{"compound": "ordered GaP0.5Sb0.5", "space_group": "C2", "method": "PBE0", "calculated band gap [eV]": 1.26}